Calculated properties

Task: estimate the an optimally tuned hybrid with spin-orbit coupling result for RhAg₃Cl₆ (R3, no. 146).
Answer: theoretical bandgap 3.90 eV

Task: estimate the DD-r²SCANH result for Al₅Be₄B₁₁O₂₈ (P1, no. 1).
Answer: theoretical bandgap 10.43 eV